First-principles data

beryllium selenate (C2221) by HSE → calculated minimum direct band gap 6.12 eV, bandgap calculated with spin–orbit coupling (SOC) 6.12 eV
ordered Hg0.5Cd0.5P2 (C2221) by HSE → calculated minimum direct band gap 1.05 eV
lead metatantalate (P4/mmm) by HSE → calculated minimum direct band gap 3.93 eV
RbSn3Sb3 (Cmc21) by HSE → calculated minimum direct band gap 1.15 eV, mass per unit volume 5.05 g/cm^3, formation energy ΔE_cp relative to the most competing phases -30 meV atom⁻¹